Computed values

| formula | space group | case | method | remark | result |
|---|---|---|---|---|---|
| Ag3SO4 | Fm-3m | - | r²SCAN | - | density 6.33 g cm⁻³; signed distance to the hull of all other phases (positive above) -38 meV per atom; E_coh 3.77 eV atom⁻¹ |
| Tm2Ti2O7 | Fd-3m, no. 227 | - | HSE | 4f moments left out | magnetic moment 0.0 Bohr magnetons per atom |
| CuGaSi2P4(1 0 0) | I-4, no. 82 | slab: large | the study of adsorption in HSE06 (starting from r²SCAN's structures) | at this coverage | HSE06-calculated hydrogen adsorption energy ΔE_H -0.08 eV |
| PrNi5 | P6/mmm | (10-10) surface | RPBE | - | DFT-RPBE adsorption energy E_ads of C 1.45 eV; DFT-RPBE adsorption energy E_ads of O -1.38 eV; carbon adsorption energy minus oxygen adsorption energy calculated with the RPBE functional 2.84 eV |
| Y4O | P-3m1, no. 164 | - | r²SCAN | - | density 4.57 g cm⁻³; signed distance to the hull of all other phases (positive above) 56 meV per atom; E_coh 5.10 eV atom⁻¹; total DOS at the Fermi energy 0.60 per eV per atom |
| Li2Sr2Mg2SiTe3 | P-3m1 | - | r²SCAN | - | density 3.82 g cm⁻³; signed distance to the hull of all other phases (positive above) 45 meV per atom; E_coh 3.36 eV atom⁻¹ |
| SrCu2SiSe4 | P3121, no. 152 | - | r²SCAN+rVV10 | - | E_f -0.9 eV atom⁻¹ |
| Cs2Mg2S3 | C2/m | - | r²SCAN+rVV10 | - | density 3.34 g cm⁻³; signed distance to the hull of all other phases (positive above) 23 meV per atom; E_coh 3.64 eV atom⁻¹ |
| La2Ti2O7 | P21, no. 4 | - | r²SCAN+U | - | shear modulus 72 GPa; Young's modulus E 185 GPa |
| Hf4N5 | R-3m | - | r²SCAN | - | density 12.11 g cm⁻³; signed distance to the hull of all other phases (positive above) 119 meV per atom; E_coh 7.31 eV atom⁻¹; total DOS at the Fermi energy 0.16 per eV per atom |
| PrCoGe2(1 1 0) | Cmcm, no. 63 | - | r²SCAN | - | vacuum work function 3.2 eV |
| Ba3O(O2)2 | I4mm, no. 107 | - | HSE | - | calculated energy band gap 3.1 eV |
| (NO2)8Ag(PF6)7F6 | Cmmm, no. 65 | - | HSE06+D3 | - | volume per atom 13 Å³/atom |
| VFeBi(1 1 0) | F-43m, no. 216 | - | r²SCAN | - | surface energy 1.0 J/m^2 |
| NaBiSe2 | R-3m, no. 166 | - | an optimally tuned hybrid (PBE-based) | - | optimally tuned short-range exact-exchange fraction 24.6 %; mean-square spread of the Wannier orbital chosen for optimal tuning 3.62 Å² |
| Pd8Zr27N24 | R32, no. 155 | - | r²SCAN | - | volume per atom 13 Å³/atom |